First-principles data

Within r²SCAN+rVV10 on rescaled r²SCAN geometries, one B atom captured by the C monovacancy in Ta₂AlC (P6₃/mmc) (B next to 6 Ta, including the vacancy's formation, B taken from B2H6 with release of H2, removed C referred to the pure element) (remark: not checked against measurements) is found to have a dissolution energy neglecting zero-point vibrations of 0.16 eV and a dissolution energy with r2SCAN zero-point correction of -0.15 eV. S trapped at a vacancy of W in WSi2 (I4/mmm) (S next to 5 Si, including the vacancy's formation, S taken from H2S with release of H2, removed W referred to the pure element) was studied in PBEsol on rescaled r²SCAN geometries (remark: not checked against measurements; vacancy energies converge slowly with the cell's size in this crystal), where its dissolution energy neglecting zero-point vibrations equals 4.93 eV and its dissolution energy with r2SCAN zero-point correction equals 4.85 eV. A Zn(N) center in Ta₄N₅ (I4/m) (the lowest of the inequivalent sites) was studied in optB86b-vdW on r²SCAN geometries (remark: not checked against measurements), where its solution energy of Zn relative to bulk Zn and N₂ equals 4.09 eV. Within DFT (r2SCAN), an Os(Al) center in RhAl (rhodium aluminide) (Pm3̄m) (remark: not checked against measurements) is found to have a solution energy of Os relative to bulk Os and bulk Al of 4.59 eV. Within r²SCAN+rVV10 on rescaled r²SCAN geometries, He bound to a monovacancy in Ta (tantalum metal) (Im3̄m) (He next to 14 Ta, including the vacancy's formation, He taken from He gas) (remark: not checked against measurements) is found to have a dissolution energy neglecting zero-point vibrations of 5.05 eV and a dissolution energy with r2SCAN zero-point correction of 5.10 eV. Within RPBE on r²SCAN geometries, a Mn(Hf) center in HfC (hafnium monocarbide) (Fm3̄m) (rich limits set by the pure elements or spontaneous vacancies, ignoring other compounds) (remark: not checked against measurements) is found to have a heat of solution of bulk manganese at the Hf-rich limit of 2.68 eV and a heat of solution of bulk manganese at the C-rich limit of 1.56 eV. Within PBEsol on r²SCAN geometries, a Ta(Nb) center in Nb₄N₃ (I4/mmm) (the lowest of the inequivalent sites) (remark: not checked against measurements) is found to have a solution energy of Ta relative to bulk Ta and bulk Nb of 0.08 eV. Within optB86b-vdW on r²SCAN geometries, a Rh(Ni) center in NiSi (nickel monosilicide) (Pnma) (remark: not checked against measurements) is found to have a solution energy of Rh relative to bulk Rh and bulk Ni of -0.55 eV. Within RPBE on r²SCAN geometries, La on Mo's site in Mo2C (Pbcn) (remark: not checked against measurements) is found to have a solution energy of La relative to bulk La and bulk Mo of 3.15 eV. Within RPBE on r²SCAN geometries, an In(Al) center in Mo₃Al (Pm3̄n) (rich limits set by the pure elements or spontaneous vacancies, ignoring other compounds) (remark: not checked against measurements) is found to have a heat of solution of bulk indium at the Mo-rich limit of 0.90 eV and a heat of solution of bulk indium at the Al-rich limit of 1.82 eV. Within r²SCAN+rVV10 on r²SCAN geometries, interstitially incorporated Ti in amorphous LaAlO₃ (charge 0, mean over cells' lowest sites) (remark: not checked against measurements; a learned potential made the glass; charge or spin leaves the guest in some cells) is found to have a solution energy referenced to bulk Ti of 1.66 eV and an E_sol (ref. free Ti atom) of -3.22 eV. An Y(Si) center in TiSi₂ (titanium disilicide) (Fddd) was studied in RPBE on r²SCAN geometries (remark: not checked against measurements), where its solution energy of Y relative to bulk Y and bulk Si equals 2.26 eV.